Simulation summary

## diffusion of the pair of substitutional Cu and a vacancy on Al sites along the Σ3 (112)[1-10] symmetric tilt grain boundary in CsCl-type RhAl
DFT (r2SCAN) results
remark: not checked against measurements
segregation energy relative to the same defect in bulk RhAl (negative = favourable): 0.25 eV